First-principles data

When one He atom in vitreous Na2Si2O5 (at one cell's bottleneck, in a ring of 2 Na, 4 Si and 6 O atoms, centred 1.56 Å from the nearest atom of the undisturbed glass, closest contact He to Na 2.22 Å) is calculated with PBE0-D3(BJ) on r2SCAN+rVV10 geometries (remark: not checked against measurements; a learned potential made the glass; bonds of the glass change), the barrier to permeation (highest point of the easiest path through the glass, relative to the free gas) is 0.63 eV and the barrier to diffusion (highest point of the easiest path through the glass, relative to the lowest site) is 0.65 eV.
We ran rev-vdW-DF2 on r2SCAN+rVV10 geometries on one H2O molecule in amorphous MgSiO3 (at one cell's bottleneck, in a ring of 1 Mg, 4 Si and 5 O atoms, centred 1.8 Å from the nearest atom of the undisturbed glass, closest contact H to O 1.57 Å) (remark: not checked against measurements; a learned potential made the glass; bonds of the glass change; for the intact gas, which may also react with the glass; a lower path may be missing) and found that its barrier to permeation (highest point of the easiest path through the glass, relative to the free gas) is 1.58 eV and its barrier to diffusion (highest point of the easiest path through the glass, relative to the lowest site) is 2.79 eV.